Calculated properties

r²SCAN run on TiP-type HfAs (P63/mmc), (10-10) surface finished: surface energy γ = 1.20 J m-2
r²SCAN run on rhombohedral Mg4ZrN3 (R-3m) finished: volume per atom = 14.4 Å3/atom
r²SCAN with the coupling to phonons run on orthorhombic Mo19Si5 (Pmmm), spin-orbit: if heavy finished: γ (r2SCAN, with SOC correction if any) = 43.43 mJ/(mol K²)
HSEsol run on orthorhombic CsLuHgTe3 (Cmcm) finished: net magnetization = 0.00 μB per atom
HSE06 run on orthorhombic VF2 (Pbca) finished: computed Eg (direct) = 3.98 eV
Boltzmann equation in PET-MAD, on a structure that the potential relaxed and DFT didn't run on SrMgAsH (P4/nmm), temperature: 300 finished: wave-like tunneling fraction of κL at 300 K from the Boltzmann transport equation with a machine learning potential = 1.35 %, four-phonon scattering rate normalized to the total rate for heat-carrying phonons at 300 K (BTE with MLP force constants) = 9.2 %, phonon mean free path at 50% cumulative lattice thermal conductivity at 300 K (BTE, machine-learning potential) = 16.9 nm, κL along a at 300 K (MLIP, BTE) = 8.94 W m⁻¹ K⁻¹, BTE-calculated LTC along the b axis at 300 K using a machine-learning force field (MLFF) = 8.94 W m⁻¹ K⁻¹, κL,c(300 K) from MLIP + phonon BTE = 2.42 W m⁻¹ K⁻¹
r²SCAN run on rhombohedral Bi2MnTiO6 (R3), (10-14) surface plane finished: surface energy γ = 0.88 J m-2
HSEsol run on orthorhombic Ti2V3O10 (Pmn21) finished: computed Eg (direct) = 2.12 eV, D_calc = 4.63 g/cm^3, E_compound − E_competing phases = 21 meV per atom
r²SCAN run on hexagonal Zr3B4N (P-6m2), (10-14) surface plane finished: surface energy γ = 2.78 J m-2
PBEsol run on CaCuZn4 (P-6m2), (30-31) surface finished: surface energy γ = 1.16 J m-2
r²SCAN+rVV10, from the Fermi surface run on rhombohedral PbBi3 (R-3m) finished: average plasma frequency = 4.06 eV
r²SCAN+U run on triclinic NiTe2O5 (P-1) finished: net magnetization = 0.00 μB per atom
r²SCAN run on Mg2AuGa8 (P4/mmm), (001) surface finished: E_vac − EF = 4.59 eV
HSE06 run on ZnSeO3 (Pnma) finished: computed bandgap energy = 5.20 eV
OFR2 run on tetragonal Cu13Al2SnS16 (I-42m) finished: D_calc = 4.41 g/cm^3, density of states at the Fermi level = 0.75 per eV per atom
r²SCAN run on orthorhombic Sc6Ag5 (Immm), (0 0 1) surface plane finished: E_vac − EF = 3.11 eV